At the r2SCAN meta-GGA level, a (11-26) slab of rhombohedral ScWN3 in R3c, #161 shows a surface energy of 1.7 J/m2.